Formula, Symmetry, System, Theory, Result
KLiSO4, P63, -, r2SCAN, average phonon frequency of the K atoms 117 cm⁻¹; average phonon frequency of the Li atoms 429 cm⁻¹; average phonon frequency of the S atoms 685 cm⁻¹; average phonon frequency of the O atoms 491 cm⁻¹
TbSF, P4/nmm, at 300 K, r2SCAN, "phononic part of the thermal conductivity for heat flow along the crystallographic a axis 5.7 W/(m·K); b-axis lattice thermal conductivity 5.7 W/(m·K); κ_L,c 4.6 W/(m·K)"